{"compound": "Nb3SiN", "space_group": "Cmcm", "system": "(110) surface, 6.3 Å film", "method": "r2SCAN", "mean distance to the nearest neighbour [Å]": 2.174, "distance between the film's outermost nuclei [Å]": 5.374, "shortest distance between two atoms [Å]": 2.035}
{"compound": "Pt7Ag4", "space_group": "C2/m", "method": "r²SCAN-L", "remark": "doubtful: it includes the strain energy of another functional's geometry", "formation energy [eV per atom]": 0.0}